Computed values

monoclinic Pd3Sb4 (space group C2/m, #12); SevenNet-0 (machine-learned potential); formation energy per atom -0.39 eV/atom